rev-vdW-DF2 run on Al(CH3)F2* fragmentation step giving AlF2* + CH3* on an Rh(211) slab (remark: this method missed its lab check) finished: activation energy (E_a) relative to the adsorbed reactant state = 0.00 eV, transition-state energy relative to the gas-phase reactant = -1.86 eV